First-principles data

When the N_O–F_O pair in sinoite (Si₂N₂O) (net charge 0 e) is calculated with r2SCAN, the Bader effective charge of an individual N atom at a distance of 1.6 Å from the defect center is -2.23 e, the mean QTAIM charge q(Si) of 2 atoms 2.1 Å from the centre of the defect is 3.10 e, the mean QTAIM charge q(N) of 2 atoms 2.3 Å from the centre of the defect is -2.30 e, the mean QTAIM charge q(Si) of 2 atoms 2.3 Å from the centre of the defect is 3.08 e, the mean QTAIM charge q(N) of 2 atoms 2.6 Å from the centre of the defect is -2.30 e and the mean QTAIM charge q(N) of 2 atoms 3.4 Å from the centre of the defect is -2.31 e.
When the ligand transfer F* + GaCl3 → Cl* + GaFCl2, which hands Cl to a top Hf atom (originally bonded to 5 F and 3 O) on fluorinated monoclinic HfO2(-111), with 18.3 F per nm² (1.31 nm² cell) is calculated with ωB97M-V//r²SCAN+rVV10 (remark: not checked against measurements; the starting site has a lower form; the surface is metastable, as it has a lower form), the E_ads before reaction (negative = bound) is -1.04 eV.
We ran transition-state theory on ωB97M(2)//PBE0-D3(BJ) on the gas-phase reaction GaH2(OMe) → GaH + MeOH (remark: not checked against measurements) and found that its log10 k∞ (s⁻¹) at 200 °C is -12.8, its log10 k∞ (s⁻¹) at 300 °C is -8.2 and its log10 k∞ (s⁻¹) at 400 °C is -4.9.
We ran r2SCAN on bulk Ge (Fd-3m) containing Bi_Ge defects at a site fraction of 1.56% (6.8×10²⁰ cm⁻³) (periodic array of neutral dopants, at the undoped r2SCAN lattice, conduction band edge taken at L) (remark: the same calculation in HSE06 missed its lab check) and found that its relative SOC correction to m_opt for the undoped host with rigid bands at the same electron concentration n is 0.0 %.